Os on Mo's site in free-standing monolayer 2H-MoSe2
functional: rev-vdW-DF2
remark: not checked against measurements
zero-charge defect formation energy, elemental metal reservoirs hcp Os and bcc Mo: 2.82 eV

Al on Mo's site in free-standing monolayer 2H-MoTe2
functional: DFT-HSE06
remark: not checked against measurements
ΔEf(q = 0) with μ_Al from fcc Al and μ_Mo from bcc Mo: 2.24 eV

substitutional C on the S sublattice next to an adjacent V_S in the same S sublayer of unsupported monolayer 2H-MoS2
functional: DFT-HSE06
remark: not checked against measurements
formation energy when neutral (from graphite and α-S): 6.96 eV

Nb on W's site beside N on S's site in free-standing monolayer 2H-WS2
functional: DFT-HSE06
remark: not checked against measurements
formation energy when neutral (from bcc Nb, N2 gas, bcc W and α-S): 1.15 eV

Ni on Pt's site in free-standing monolayer 1T-PtSe2
functional: r2SCAN+rVV10
remark: a lower bound, as the guest's own compounds aren't counted; not checked against measurements
formation energy in charge state 0, Pt-rich conditions, with Ni in equilibrium with fcc Ni: 0.53 eV
formation energy in charge state 0, Se-rich conditions, with Ni in equilibrium with fcc Ni: -0.54 eV

Bi on Ga's site in free-standing monolayer GaSe
functional: r2SCAN+rVV10
remark: not checked against measurements
ΔHf for q = 0 with solid Bi and solid Ga as reservoirs: 2.34 eV

B-site O substitutional in a freestanding hexagonal BN sheet
functional: DFT-HSE06
remark: the same atoms are lower as another defect; depends on the cell's size; a lower bound, as the guest's own compounds aren't counted; not checked against measurements
formation energy of the neutral defect under B-rich conditions, with μ_O referenced to O2 gas: 8.03 eV
formation energy of the neutral defect under N-rich conditions, with μ_O referenced to O2 gas: 5.36 eV

Se-substitutional Cl in freestanding ML InSe
functional: r2SCAN+rVV10
remark: depends on the cell's size; not checked against measurements
defect formation energy in the neutral charge state, with chemical potentials set by Cl2 gas and solid Se: 0.53 eV

vacancy of N in free-standing monolayer ZrNCl (β)
functional: rev-vdW-DF2
remark: depends on the cell's size; not checked against measurements
formation enthalpy of the neutral defect with respect to N2(g): 3.14 eV

H_Se in free-standing monolayer 1T-ZrSe2
functional: r2SCAN+rVV10
remark: depends on the cell's size; a lower bound, as the guest's own compounds aren't counted; not checked against measurements
formation energy of the neutral defect under Zr-rich conditions, with μ_H referenced to H2 gas: -0.06 eV
formation energy of the neutral defect under Se-rich conditions, with μ_H referenced to H2 gas: 2.18 eV

Ag on Pd's site beside a vacancy of Se in free-standing monolayer PdSe2 (pentagonal)
functional: DFT-HSE06
remark: a hybrid suits the metal reservoir poorly; a lower bound, as the guest's own compounds aren't counted; not checked against measurements
formation energy in charge state 0, Se-rich conditions, with Ag in equilibrium with fcc Ag: 1.96 eV
formation energy in charge state 0, Pd-rich conditions, with Ag in equilibrium with fcc Ag: 2.61 eV

interstitial titanium within the layer of free-standing single-layer 2H-WSe2
functional: rev-vdW-DF2
remark: the same atoms are lower as another defect; not checked against measurements
neutral formation energy referenced to hcp Ti: 3.20 eV

Se_S in free-standing monolayer 1T-PtS2
functional: rev-vdW-DF2
remark: a lower bound, as the guest's own compounds aren't counted; not checked against measurements
E_f(q = 0), Pt-rich, μ_Se = μ(solid Se): -0.40 eV
E_f(q = 0), S-rich, μ_Se = μ(solid Se): 0.10 eV

O-substitutional Sn in freestanding ML SnO
functional: rev-vdW-DF2
remark: the same atoms are lower as another defect; depends on the cell's size; not checked against measurements
formation energy when neutral (from α-Sn and O2 gas): 5.36 eV
neutral defect formation energy (Sn-rich): 2.73 eV
neutral defect formation energy (O-rich): 7.98 eV

F replacing one Se atom in an isolated Janus WSSe monolayer of 2H type
functional: DFT-HSE06
remark: not checked against measurements
defect formation energy in the neutral charge state, with chemical potentials set by F2 gas and solid Se: -0.37 eV

O2-for-Se substitution in a free-standing octahedral (1T) HfSe2 monolayer
functional: r2SCAN+rVV10
remark: depends on the cell's size; the same atoms are lower as another defect; not checked against measurements
defect formation energy in the neutral charge state, with chemical potentials set by O2 gas and solid Se: -4.53 eV